Nb2Ni2Zn3 [C2/m] by r²SCAN → average distance from the Nb site to its 12 nearest neighbors 2.794 Å
NbAu6Ag [C2/m] by r²SCAN → average distance from the Nb site to its 12 nearest neighbors 2.891 Å
Nb3RhCo4Ir4 [P2/m] by r²SCAN → average distance from the Nb site to its 12 nearest neighbors 2.674 Å
TiNbNiAl5 [P2] by r²SCAN → average distance from the Nb site to its 12 nearest neighbors 2.779 Å